Simulation summary

crystal; case; functional; remark; result
clean cobalt (0001) surface; ordered monolayer of the carboxylic acid C12H22O2 (R-COOH → RCOO* + ½ H2, R = undec-10-enyl), molecular coverage 4.76 nm⁻², 1 per periodic cell; optB88-vdW on rev-vdW-DF2 geometries; not checked against measurements; SAM formation energy per molecule vs the unfunctionalized surface and gas-phase precursor (negative if exothermic) -2.33 eV
initially bare GaAs(110), after adsorbing 5.9 H per nm²; removal of one surface atom as GaH3(g), 1.35 nm² cell; rev-vdW-DF2//r2SCAN+rVV10; "not checked against measurements; an upper bound"; ΔE_removal at the most favorable site found, with any ligands drawn from the surface 3.23 eV